Within PBEsol ΔSCF on r²SCAN+rVV10 geometries, a surface Hf atom (bonded to 6 O; 0.9 Å below the adsorbate-free surface's top heavy atom) beside reacted iPrOH (split into C3H7O (on Hf) and H (on O)) on bare monoclinic HfO2(001) (coverage 0.95 per nm²) (remark: its lab check passed, but had no case like this; the surface is metastable, as it has a lower form; other products may be lower; less sure for a transition metal in a compound) is found to have a Hf 4f7/2 CLS relative to the substrate component of 0.10 eV.

A pair made of a N atom occupying an O lattice site and an Y atom occupying a Ge lattice site in quartz-type GeO$_2$ (charge 0, spin 1, about C1 symmetry, nucleus: O with 2 Ge at 1.73 to 1.74 Å, 2.78 Å from the atom with the most spin) was studied in PBEsol on HSE06 geometries, where its isotropic hyperfine parameter a for ¹⁷O equals -3.95 MHz, its uniaxial hyperfine constant b of the oxygen-17 nucleus (A∥ = a + 2b) equals -1.57 MHz, its electric quadrupole interaction constant eQV_zz/h of O-17 equals -7.41 MHz and its Voronoi spin population of the atom equals 0.021 electrons.

The ligand transfer O* + TaF5 → O-TaF4* + F*, which hands F to a top Zn atom (originally bonded to 3 O) on clean w-ZnO(10$\bar{1}$0) (1.34 nm² cell) was studied in HSE06-D3(BJ)//r²SCAN+rVV10 (remark: not checked against measurements; a higher saddle may lie on the way; the saddle may be that of another motion), where its forward activation barrier starting from the adsorbed reactant equals 0.95 eV, its TS energy relative to separated reactants equals -2.07 eV and its transition-state energy relative to the final state, E$_{TS}$ − E$_{FS}$ equals 0.02 eV.

Within r2SCAN meta-GGA, an In atom (bonded to 6 O; 3.50 Å from the defect) at interstitial H (charge +1; as a hydroxyl; nearest metals In at 2.5 Å, Ga at 2.6 Å, Zn at 2.6 Å, In at 2.6 Å and In at 2.7 Å) in amorphous In-Ga-Zn oxide (In:Ga:Zn = 3:1:1) (remark: not checked against measurements; a learned potential made the glass; without the cell's charged background, about 0.2 eV higher per unit of positive charge; with the core hole its sign may differ) is found to have an In 1s XPS binding energy shift (initial-state approximation) referenced to the mean of all In sites in the defect-free film of -0.02 eV and an In 1s binding energy shift in the initial-state approximation, relative to the same atom without the defect of 0.17 eV.

N2 adsorbed on bare Ta(110) (coverage 0.81 per nm², intact) was studied in RPBE (remark: the same calculation in r2SCAN+rVV10 missed its lab check), where its adsorption energy, defined as E(adsorbate/surface) − E(surface) − E(free adsorbate) equals -2.41 eV.

Within RPBE//r²SCAN+rVV10, the reaction H2O(g) → O(surface) + H2(g) on initially bare Ir(111), after adsorbing 1.3 O per nm² (0.76 nm² cell) (remark: r2SCAN+rVV10 missed its lab check) is found to have a mean energy of reaction for building up this coverage from zero of 0.90 eV.

the reaction Ni(CH2CHCH2)(Cp)* → Ni(cyclo[CCHCHCHCH])(CH2CHCH2)* + H* on Si-terminated NiSi2(111) precovered with 15.6 Ni per nm² (1.15 nm² cell) was studied in harmonic transition-state theory on optB88-vdW//rev-vdW-DF2 (remark: the same calculation in rev-vdW-DF2 missed its lab check on clean surfaces' barriers; may be too fast, as any rise to the separated fragments isn't counted), where its decadic logarithm of the forward rate coefficient in s⁻¹ at 200 °C equals 3.6, its decadic logarithm of the forward rate coefficient in s⁻¹ at 300 °C equals 5.3, its decadic logarithm of the forward rate coefficient in s⁻¹ at 400 °C equals 6.6 and its log10 of the reaction probability per gas-surface collision at 300 °C equals 0.0.

Within optB88-vdW//rev-vdW-DF2, adsorbed Al(N(CH$_3$)$_2$)2Cl on the Al–Ru-terminated (110) surface of RuAl (remark: the same calculation in rev-vdW-DF2 missed its lab check on binding energies) is found to have an adsorption free energy in the harmonic approximation at 200 °C and 10 Pa of -1.42 eV, an adsorption free energy in the harmonic approximation at 300 °C and 10 Pa of -1.10 eV and an adsorption free energy in the harmonic approximation at 400 °C and 10 Pa of -0.79 eV.

Mo interstitial in a-Si$_4$O$_5$N$_2$ (charge 0, mean over cells) was studied in r2SCAN meta-GGA (remark: a learned potential made the glass), where its Bader charge of Mo at the transition state of migration equals 1.06 e and its distortion energy of the amorphous matrix at the saddle point for migration equals 4.22 eV.

CH$_3$NCH$_2$ surface species on a NiAl(100) slab with aluminum termination was studied in optB88-vdW//rev-vdW-DF2 (remark: the same calculation in rev-vdW-DF2 missed its lab check), where its energy of adsorption (negative = exothermic) equals -2.77 eV and its formation energy referenced to gas-phase CH$_4$, NH$_3$ and H$_2$ equals 0.28 eV.

Within CCSD(T)//ωB97X-D3(BJ), the gas-phase dissociative electron attachment e⁻ + SnH3(NEt2) → SnH2(NEt2) + H⁻ (remark: not checked against measurements) is found to have a reaction threshold energy from thermochemistry at 0 K of 2.32 eV.

Cleavage on the (111) plane of TiC [Fm-3m] (cut between atomic planes 1.25 Å apart, with C outermost on one side and Ti on the other) was studied in PBEsol on rescaled r²SCAN geometries (remark: not checked against measurements; the clean faces are a reconstruction, which may need heat to form; may be of another magnetic state), where its relaxed work of separation W$_{sep}$ in the 1×1 surface cell (both surfaces combined) equals 10.81 J/m2.

H in an interstitial position in diamond-cubic Ge (charge -1) was studied in PBEsol (partly with r²SCAN force constants) + T-matrix (remark: not checked against measurements; from a small supercell, whose images affect the defect strongly; the host's gap nearly or wholly closes in this functional; sensitive to a small gap between the defect's levels), where its frequency of the lowest phonon-scattering resonance, sharp or broad, determined from scattering phase shifts equals 1.9 THz.

Within CCSD(T)//ωB97X-D3(BJ), gaseous AsMe2(SiMe3) (name: dimethyl(trimethylsilyl)arsine) (remark: not checked against measurements) is found to have an IP_vert of 8.10 eV and an adiabatic ionization energy of 7.40 eV.

Within r²SCAN with semicore states, the 36 Zn atoms in amorphous ternary oxide containing gallium and zinc in a mole ratio of 1 to 1 (defect-free, quenched sample 7) (remark: such values missed their lab check; a learned potential made the glass) is found to have an absolute zinc-67 quadrupolar coupling C_Q averaged over all zinc atoms of 22.8 MHz, a mean abs(C_Q) of ⁶⁷Zn (30 sites, Zn–O CN = 4) of 23.8 MHz and a mean abs(C_Q) of ⁶⁷Zn (6 sites, Zn–O CN = 5) of 18.0 MHz.

The etch step (*NH)2(*O)Si(OH) + HF(g) + HF(g) → (*NH)2SiF(OH) + *OH + HF(g) (HF breaking the Si-O back bond, with a second HF as the proton's relay) on amorphous Si$_2$N$_2$O surface with 1.7 NH$_2$/nm², 3.4 OH/nm² and 3.4 NH/nm² (at the Si that starts bonded to O at 1.62, O at 1.66, N at 1.70 and N at 1.73 Å, whose 1.66 Å bond breaks, 1.18 nm² cell) was studied in rev-vdW-DF2//r²SCAN+rVV10 (remark: not checked against measurements; its edge-sharing tetrahedra may be unusually reactive; one patch of a glass that a learned potential made; one site of one small amorphous model; the surface is metastable, as it has a lower form), where its ΔE (separated reactants → separated products) equals -0.67 eV, its ΔE (separated reactants → adsorbed products) equals -1.01 eV and its desorption energy of the gas-phase product equals 0.34 eV.

Within r2SCAN meta-GGA, P21/c ZrO$_2$ with 6.25% of the cations replaced by Mg and 6.25% by Mo (stress-free, one quasi-random Zr28Mg2Mo2O64 cell) (remark: not checked against measurements) is found to have a smallest pseudocubic lattice constant of 5.132 Å, an intermediate pseudo-cubic cell parameter of 5.195 Å and a pseudocubic long-axis length of 5.320 Å.

Within RPBE on rescaled rev-vdW-DF2 geometries, Ge in place of one Co atom 1.9 Å below the Co/Si-terminated CoSi2(110) surface (remark: the same calculation in rev-vdW-DF2 missed its lab check on pure metals; metastable, as a structure with a displaced host atom lies lower) is found to have a formation energy of substitutional Ge on the Co site, referenced to solid Ge and ferromagnetic solid Co of 2.31 eV and a solute segregation energy (zero at the corresponding site 3.8 Å deep, negative where this site is more stable) of -0.11 eV.

A surface Pt atom (bonded to 9 Pt, and to Al of the adsorbate; 0.1 Å above the adsorbate-free surface's top heavy atom; one of 2 alike) beside the adsorbed product of the step AlCl3 → AlCl2* + Cl* on bare Pt(111) (coverage 0.94 per nm²) was studied in r²SCAN ΔSCF on r²SCAN+rVV10 geometries (remark: its lab check passed, but had no case like this; the program warned about the relaxation's electronic state; the product may have lower forms), where its BE(Pt 4f7/2) relative to the Fermi edge with single-line experimental calibration equals 71.16 eV, its Pt 4f7/2 CLS relative to the substrate component equals 0.10 eV, its Pt 4f7/2 BE shift from the substrate line (initial-state part only) equals -0.27 eV and its ΔBE_final(Pt 4f7/2) vs. substrate peak equals 0.37 eV.

Within r²SCAN on HSE06 geometries, a pair made of a C atom occupying an Al lattice site and a Mg atom occupying an Al lattice site in alpha-Al$_2$O$_3$ (charge +1, spin 1/2, about C1 symmetry, nucleus: Al with 6 O at 1.86 to 1.96 Å, 1.91 Å from the atom with the most spin) (remark: the isotropic part lacks core polarization) is found to have an isotropic hyperfine parameter a for ²⁷Al of -15.9 MHz and a ²⁷Al anisotropic hyperfine constant b (A∥ = a + 2b) of 0.85 MHz.

Within LAK on r²SCAN geometries, an O vacancy with one H 2.3 Å away (charge 0; as H on metal; the missing O was bonded to 3 Ga; the metals nearest to the vacant site are Ga at 1.6 Å, Ga at 1.7 Å, Ga at 1.9 Å, Zn at 3.2 Å and Ga at 3.3 Å) in amorphous ternary oxide containing gallium and zinc in a mole ratio of 5 to 1 (remark: not checked against measurements; a learned potential made the glass; this form is never the stable one in HSE06) is found to have a root-mean-square width of the entire electron spin resonance spectrum arising from indium, gallium and hydrogen hyperfine interactions of 72.8 mT, an rms width of the whole ESR spectrum from In, Ga and H hyperfine coupling with the dominant nucleus omitted of 27.5 mT and a participation ratio (PR) of the spin density as a fraction of a roughly 170-atom cell of 0.044.

a (110)-oriented N1 Sc1 surface [Fm$\bar{3}$m, No. 225] (15.9 Å slab, with a stepped cut in a cell of 4.50 × 6.36 Å, for the Sc atom 1.46 Å below the outermost atom) was studied in r2SCAN meta-GGA, where its q$_{Bader}$ equals 1.83 e and its nearest Sc–N separation equals 2.085 Å.

a single In adatom on the Ru(10$\bar{1}$0) surface was studied in DFT (PBEsol) (remark: the same calculation in r2SCAN+rVV10 missed its lab check on barriers), where its hopping barrier along the easiest diffusion direction equals 0.164 eV and its hopping diffusion barrier E$_{hop}$ along the next-easiest direction after the easiest equals 0.822 eV.

Within HISS, a pair made of a C atom occupying an O lattice site and a vacant O site in beta-Ga$_2$O$_3$ (on the O site with 3 Ga neighbours at a mean 1.91 Å and the O site with 4 Ga neighbours at a mean 2.01 Å, net spin 0 μB at charge 0 and 1 μB at charge -1) (remark: one charge is never the lowest (negative U); such values missed their lab check) is found to have a Franck–Condon shift d$_{FC}$ in charge state 0, from the geometry of charge state -1 of 1.86 eV.

Within optB88-vdW//rev-vdW-DF2, Rh(EtCp)(chd) adsorbed on Rh(211) precovered with 11.2 H per nm² (1.78 nm² cell, chd: 1,3-cyclohexadiene) (remark: the same calculation in rev-vdW-DF2 missed its lab check on clean surfaces) is found to have an energy of adsorption (negative = exothermic) of -2.70 eV.

Within HSE06 on r²SCAN geometries, a Zn atom (bonded to 4 O; 3.28 Å from the defect) at an O vacancy with one H 3.5 Å away (charge -1; as H on metal; the missing O was bonded to 1 In, 1 Ga and 1 Zn; the metals nearest to the vacant site are Zn at 1.7 Å, In at 1.9 Å, In at 2.4 Å, Zn at 3.3 Å and In at 3.4 Å) in amorphous In-Ga-Zn oxide (In:Ga:Zn = 2:1:2) (remark: such values missed their lab check; a learned potential made the glass; it may ionize in a larger cell; metals trap two of the electrons, and in HSE06 such forms are almost never as stable as charge +1) is found to have a C_Q (e²qQ/h) of ⁶⁷Zn of -31.2 MHz.

Ag on Si's site at the Lomer edge dislocation in Si [Fd-3m] (Burgers vector 1/2⟨110⟩, line along ⟨110⟩, glide plane (001), core structure: 5/7 ring, one defect per 15.4 Å of line) was studied in HSE06 on r²SCAN geometries (remark: the same calculation in r2SCAN missed its lab check; may be much too strong, as the cell's other dislocations add to the shear; the crystal between the cell's cores is strongly sheared), where its E$_b$ to the dislocation (E$_b$ > 0 attractive), E$_F$ at midgap, q$_{core}$ = -1, q$_{bulk}$ = 0 equals 1.40 eV, its segregation energy to the dislocation for charge state 0, sign chosen so that positive means attraction equals 1.20 eV and its segregation energy to the dislocation for charge state -1, sign chosen so that positive means attraction equals 1.61 eV.

Within HSE06 on r²SCAN+rVV10 geometries, antipolar orthorhombic Pbca HfO$_2$ with a thulium cation fraction of 12.5% and a compensating oxygen-vacancy concentration of 3.12% of O sites (stress-free, one quasi-random Hf28Tm4O62 cell) (remark: not checked against measurements) is found to have an energy difference from the polar Pca2_1 phase, E − E(Pca2_1) of -1.8 meV per formula unit.

Within r²SCAN ΔSCF on r²SCAN+rVV10 geometries, a Zr atom (in Cl2Zr; bonded to 2 Cl, and to 3 N of the surface) of reacted ZrCl4 (split into Cl2Zr (on N and Si) and 2 × Cl (on Si)) on clean β-Si$_3$N$_4$(10$\bar{1}$0) slab (coverage 0.76 per nm²) (remark: its lab check passed, but had no case like this; its calibration, in a metal, may not carry over; other products may be lower; less sure, as electrons probably drifted into a level that the hole pulls down; less sure for a transition metal in a compound) is found to have an E$_B$(Zr 3d5/2) (adsorbate-free surface E$_{vac}$ = 0, calibrated to one experimental line) of 187.54 eV.

Within ωB97M-V//ωB97X-D3(BJ), the dissociative attachment process e + BCl$_2$(NiPr$_2$) → Cl + BCl(NiPr$_2$)⁻ in the gas phase (remark: not checked against measurements) is found to have a reaction threshold energy from thermochemistry at 0 K of 4.56 eV.

Si-H bond oxidation of an edge Si(OH)-H on an H-terminated ten-silicon cage cluster representing Si(100), by aqueous H$_2$O$_2$ with HF (3 further explicit waters, etchant at 1 mol/L, its parts already together, multistep oxidation) was studied in ωB97M-V/C-PCM//B3LYP-D4 (remark: this method missed its lab check), where its ΔG‡ at 25 °C (maximum rise in G from the reactants or any prior minimum) equals 114.2 kJ mol⁻¹ and its log₁₀(k$_{TST}$/s⁻¹) per bond (25 °C, [preassociated etchant] = 1 M) equals -7.2.

the reaction 1/2 [Cu(iPr-amd)]2(g) → Cu(s) + 1/2 HiPr-amd(g) + 1/2 CH3CH(CH3)NC(CH3)NC(CH3)CH3(g) (HiPr-amd: N,N'-diisopropylacetamidine, iPr-amd: N,N'-diisopropylacetamidinate) was studied in ωB97M-V with measured sublimation enthalpies (remark: this method missed its lab check), where its reaction enthalpy at 298 K equals -0.06 eV.